Computed values

[optB88-vdW//rev-vdW-DF2] adsorbed CH3I on Si-terminated CoSi2(111) (remark: the same calculation in rev-vdW-DF2 missed its lab check): adsorption energy, with more negative values meaning stronger binding = -0.41 eV, energy of formation from CH4(g), HI(g) and H2(g) = 0.22 eV
[HISS] monoclinic InGaZnO4 (P2/m), lithium incorporated on the zinc sublattice paired with an oxygen monovacancy, ordered-cation cell, O site, neighbours 3 In + 1 Zn, d_avg = 2.12 Å, M = 0 μB (q = +1), M = 1 μB (q = 0), metastable at q = +1 (remark: one charge is never the lowest (negative U)): configuration coordinate displacement ΔQ for the +1/0 transition = 4.42 amu^½ Å, largest atom displacement on changing charge state, +1/0 = 0.21 Å
[PBE0-D3(BJ)] gaseous NbF4(NCO): permanent electric dipole moment = 0.97 D, E_HOMO = -10.09 eV, calculated E_LUMO − E_HOMO = 6.54 eV, zero-point vibrational correction = 59.2 kJ/mol, standard molar entropy at 298 K = 401 J/(mol K), strongest infrared absorption peak, harmonic wavenumber = 2374 1/cm
[r2SCAN with a full core hole] amorphous In-Ga-Zn-O (In:Ga:Zn = 1:1:4), O atom (neighbours Ga at 1.79 Å (which has 4 O), Zn at 1.93 Å (4 O), Zn at 1.94 Å (4 O); 3.59 Å from the defect) at an O vacancy (charge +2; the missing O was bonded to 1 In, 1 Ga and 2 Zn; nearest metals Ga at 2.0 Å, Zn at 2.1 Å, Zn at 2.6 Å, In at 2.7 Å and Zn at 3.2 Å), 1 eV broadening, energies calibrated against the measured ZnO peak (remark: not checked against measurements; a learned potential made the glass; includes a lasting rearrangement of the glass): O K-edge absorption intensity at the top of peak 1 of 3 (as a cross section) = 0.67 Mb, oxygen K-edge photoabsorption cross section at peak 2 of 3 = 1.13 Mb, O K-edge XAS peak height (absolute cross section, 3rd of 3 peaks) = 0.43 Mb